Calculated properties

Crystal & Symmetry & Case & Theory & Remark & Result \\
\hline
Rh$_2$PuSi$_2$ & I4/mmm, no. 139 & gallium-for-silicon substitution (GaSi), 1-in-10 replacement & PBEsol & not the ground state & cell length a 4.010 Å; cell parameter along the c axis 10.09 Å; mean dopant–neighbour distance over the 5 closest atoms 2.468 Å; relative variation of the volume per atom 0.881 % \\
Mn$_2$MgO$_8$ & P-3m1, no. 164 & atomically thin sheet, 3-layer-thick film & LDA & - & conduction band minimum below the vacuum level 7.00 eV \\